compound	symmetry	system	method	remark	energy of substitution [eV]
BiSbSe3	R3m, No. 160	Pb incorporated on the Sb sublattice (PbSb), 1 in 7	PBE+D3(BJ)	-	-0.13
ordered W0.5Mo0.5SSe	P3m1, No. 156	N incorporated on the S sublattice (NS) (next to 3 W), 1 in 8	PET-MAD-S 1.6+D3(BJ) (machine-learned potential)	-	1.54
PbZnS2	R3m	As substituting for S (3-fold site), 1 in 14	r²SCAN+rVV10	-	2.29
In2SbBi	-	Ge incorporated on the Bi sublattice (GeBi) (site 2 of 3) in a sheet, 1 in 6	DFT-LDA	doubtful: it includes the strain energy of another functional's geometry	0.67
Cd2SSe	Pm	Bi substituting for Se (site 2 of 4), 1 in 8	GGA-PBE	-	2.51
ordered Ge0.375Si0.625	R3m, No. 160	Ga incorporated on the Si sublattice (GaSi) (site 2 of 5), 1 in 20	DFT-LDA	doubtful: it includes the strain energy of another functional's geometry	0.45
In2ScGaO6	R3, No. 146	Sn incorporated on the In sublattice (SnIn) (site 2 of 2), 1 in 8	SevenNet-l3i5+D3(BJ) (machine-learned potential)	-	0.52
HfTaNbC3	I4mm, No. 107	Mo incorporated on the Nb sublattice (MoNb), 1 in 5	r2SCAN meta-GGA	-	1.55